Simulation summary

bare monoclinic HfO2(-111), band of the Si-Cl stretch of Cl bonded to Hf and Si (mixed with the symmetric Si-Cl stretch of Cl bonded to Si; skeletal bend at Si bonded to three Cl and O; one mode per cell) at the reacting site after the step SiCl4 → SiCl3* + Cl*, 1.3 nm² cell | DFT-PBEsol (remark: not checked against measurements; the product may have lower forms; rough, from few k-points) | in-plane IR intensity per cell (x + y) 41 km/mol
the gas-phase protolysis In(CH3)3 + CH3CH(CH3)OH → In(CH3CH(CH3)O)(CH3)2 + CH4 | transition-state theory with Eckart tunneling on PW6B95-D3(BJ)//ωB97X-D3(BJ) (remark: the same calculation in ωB97M-V missed its lab check on rates) | log10 k at 100 °C (high-pressure limit, k in cm³ molecule⁻¹ s⁻¹) -20.0 | log10 k at 200 °C (high-pressure limit, k in cm³ molecule⁻¹ s⁻¹) -19.1 | log10 k at 300 °C (high-pressure limit, k in cm³ molecule⁻¹ s⁻¹) -18.5 | log10 k at 400 °C (high-pressure limit, k in cm³ molecule⁻¹ s⁻¹) -18.1
sphalerite (zinc sulfide), V_S-H_i pair, C2v-symmetric defect, net charge +1 | HSE06 at r2SCAN's lattice | average H–Zn bond length (2 bonds of the defect H, 64-site supercell, single k-point) 1.797 Å
SiO2 on Si(001), O atom (bonded to 2 Si at 1.64 to 1.65 Å with an angle of 153°; 3.9 Å from the defect's centre; 0.3 Å into the Si from the interface) at a Si dangling bond (backed by three Si, a model of the Pb1 centre) with added S (charge 0; spin moment 1 μB; 0.3 Å into the Si from the interface) in a stack | PBEsol ΔSCF on HSE06 geometries (remark: atoms' shifts narrowly missed their lab check; one small model of the interface) | contribution of initial-state effects to the oxygen 1s XPS shift compared with the same atom without the defect -0.05 eV | final-state contribution to the O 1s core-level shift relative to the same atom without the defect -0.02 eV
substitutional Pd on the Ta site in amorphous Ta39Al14N47, mean value over the sites sampled | DFT-r2SCAN (remark: a learned potential made the glass) | Bader charge of Pd -0.34 e | Bader region volume of the Pd atom 18.9 Å3 | μ(Pd) 0 μ_B | shortest interatomic distance from Pd 2.13 Å
Ag in Fm-3m, Os migration by the vacancy mechanism, on Ag's site, paired with a vacancy of Ag | DFT-r2SCAN (remark: this method missed its lab check on differences between solutes) | activation energy of diffusion with equilibrium vacancies 2.15 eV | diffusion activation energy at constant vacancy concentration 1.31 eV
YAl3 in P6_3/mmc, No. 194, Y randomly substituted for Al, 8% of Al sites, equivalent to 6.2 per 100 total lattice sites | DFT-PBEsol | smallest nearest-neighbour separation between yttrium atoms 2.88 Å | closest Y···Al contact 2.87 Å | smallest nearest-neighbour separation between aluminum atoms 2.67 Å
α-cristobalite SiO2(101) with 4.9 single silanols per nm², band of the Si-O stretch of OH bonded to La and Si (mixed with the Si-O stretch of OH bonded to Si; one mode per cell) at the reacting site before the step La-O-H* + HfCl4 → La-O-HfCl3* + HCl (earlier: LaCp3 binds at O-H and loses Cp as CpH, then H2O replaces the grafted group's Cp with OH, releasing CpH (twice)), 1.6 nm² cell | DFT-PBEsol (remark: other bonds also changed, which the equation doesn't show) | average length of the stretching bonds 1.653 Å
amorphous ternary oxide containing gallium and zinc in a mole ratio of 1 to 2, O atom (bonded to 4 Zn; 2.89 Å from the defect) at an O vacancy (charge 0; the missing O was bonded to 1 Ga and 3 Zn; nearest metals Zn at 1.5 Å, Ga at 1.7 Å, Zn at 2.2 Å, Zn at 2.2 Å and Zn at 3.3 Å) | DFT-r2SCAN (remark: such values missed their lab check; a learned potential made the glass; the sign means little, as η is near 1) | NQCC C_Q for ¹⁷O 1.25 MHz | electric field gradient asymmetry parameter 1
amorphous ternary oxide containing gallium and zinc in a mole ratio of 1 to 1, Zn atom (bonded to 6 O; 3.85 Å from the defect) at an O vacancy (charge +2; the missing O was bonded to 2 Ga and 2 Zn; nearest metals Ga at 1.9 Å, Zn at 2.2 Å, Zn at 2.3 Å, Ga at 3.3 Å and Zn at 3.6 Å) | DFT-r2SCAN (remark: such values missed their lab check; a learned potential made the glass; includes a lasting rearrangement of the glass) | ⁶⁷Zn quadrupole coupling constant (C_Q) 12.8 MHz | electric field gradient asymmetry parameter 0.16
gaseous Co(CO)(NO)(OH2), name: aqua(carbonyl)(nitrosyl)cobalt | G0W0@ωB97X-D3(BJ)//ωB97X-D3(BJ) (remark: not checked against measurements; spin-contaminated) | binding energy of occupied level 1 counted down from the HOMO, degenerate levels counted once 7.3 eV | binding energy of occupied level 2 counted down from the HOMO, degenerate levels counted once 7.6 eV | binding energy of occupied level 3 counted down from the HOMO, degenerate levels counted once 7.7 eV | binding energy of occupied level 4 counted down from the HOMO, degenerate levels counted once 7.9 eV | binding energy of occupied level 5 counted down from the HOMO, degenerate levels counted once 8.6 eV | binding energy of occupied level 6 counted down from the HOMO, degenerate levels counted once 9.0 eV
α-alumina, F_O-Zr_Al pair, charge -1, spin 1/2, about C1 symmetry, nucleus: Al with 5 O at 1.89 to 2.05 Å, 3.06 Å from the atom with the most spin | r2SCAN on HSE06 geometries (remark: the isotropic part lacks core polarization) | isotropic hyperfine parameter a for ²⁷Al -52.1 MHz | ²⁷Al anisotropic hyperfine constant b (A∥ = a + 2b) 2.87 MHz
4H-SiC in P63mc, Cl on C's site next to a vacancy of C, 4H polytype, charge +3, on the C site with 4 Si at 1.89 Å and the C site with 4 Si at 1.88 to 1.90 Å, atom: Si with 2 C at 1.91 Å and 1 Si at 2.33 Å, 1.4 Å from the defect | PBEsol ΔSCF on r2SCAN geometries (remark: such values missed their lab check; the frozen core may make Si's shifts 10 to 20% too large) | Si 2p XPS chemical shift vs. the equivalent site in the defect-free crystal 0.82 eV | Si 2p XPS chemical shift vs. the mean of all silicon sites in the defect-free crystal 0.84 eV
amorphous ternary oxide containing indium and gallium in a mole ratio of 2 to 1, O atom (bonded to 1 In and 2 Ga; 2.73 Å from the defect) at an O vacancy (charge +2; the missing O was bonded to 2 In and 2 Ga; nearest metals Ga at 2.3 Å, Ga at 2.3 Å, In at 2.4 Å, In at 2.4 Å and In at 3.6 Å) | HSE06 on r2SCAN geometries (remark: such values missed their lab check; a learned potential made the glass) | NQCC C_Q for ¹⁷O 4.67 MHz
amorphous ternary oxide containing gallium and zinc in a mole ratio of 2 to 1, O atom (neighbours Ga at 1.85 Å (which has 4 O), Ga at 1.87 Å (4 O), Ga at 1.92 Å (4 O); 3.99 Å from the defect) at an O vacancy (charge +2; the missing O was bonded to 2 Ga and 1 Zn; nearest metals Ga at 2.1 Å, Zn at 2.1 Å, Ga at 2.5 Å, Zn at 2.8 Å and Ga at 3.1 Å), broadening width 1 eV, energies corrected to reproduce the experimental peak in ZnO | LAK with a full core hole on r2SCAN geometries (remark: such values missed their lab check; a learned potential made the glass; includes a lasting rearrangement of the glass) | photon energy at which the O K-edge absorption cross section first reaches 0.25 Mb 532.87 eV | O K-edge XAS centroid (528–548 eV) 539.00 eV | oxygen K-edge absorption peak energy (1st of 2 peaks) 535.9 eV | photon energy of O K-edge absorption peak 2 of 2 543.8 eV
the gas-phase ion-pair formation e⁻ + LaCl3(CO) → LaCl2(CO)⁺ + Cl⁻ + e⁻ | PBE0-D3(BJ)//ωB97X-D3(BJ) (remark: not checked against measurements) | thermodynamic threshold (T = 0 K) 7.59 eV